Calculations on the (103) surface of TaRu2 in Pnma, No. 62 with r2SCAN+rVV10 yield a surface formation energy of 3.41 J/m2.

Calculations on MoNiB2 in Pnma with DFT (r2SCAN) yield a ratio of the second-largest to the largest principal plasma energy of 0.97, a fraction of incident solar radiation absorbed by a flat surface of 43 %, a visible light transmission (VLT) at 200 nm film thickness of 0.00 %, a −ε1/ε2 at 555 nm of 0.00, a reflectivity at 555 nm of 51 % and a variation of reflectance R with polarisation at 555 nm of 2 points.

With G0W0@r2SCAN, with spin-orbit coupling where it matters, averaged at 300 K, over all directions, we obtain for CaSbO2Cl in Cmcm, No. 63 an avg. mh* at the G0W0 level of 1.987 mₑ.

Calculations on Ti4SnSe8 in R-3m, No. 166 with r2SCAN+rVV10 yield a G of 29 GPa and a tensile modulus of 70 GPa.

Calculations on Nb3S2 in I4/mmm, No. 139 with anisotropic Eliashberg theory in r2SCAN yield a Tc (anisotropic Eliashberg, r2SCAN, any SOC correction included) of 2.4 K.

With hybrid DFT (HSE06), we obtain for Nd2O2Te (neodymium oxytelluride) in I4/mmm, No. 139 (remark: without LO-TO splitting) a highest optical phonon frequency at Γ of 483 cm-1.

With hybrid DFT (HSE06), we obtain for BaCdGeTe4 in Ama2, No. 40 a theoretical minimum direct band gap of 1.24 eV.

Calculations on Ag3TiTe4 in Cmmm, No. 65 with r2SCAN+rVV10 (remark: the magnetic order is undecided) yield a maximum local magnetic moment of 0.34 μ_B, a magnetisation μ0M of 0.01 T, an absolute DOS spin polarization at EF of 9 % and a ferromagnetic stabilization energy relative to the lowest competing magnetic order of 2 meV per magnetic atom.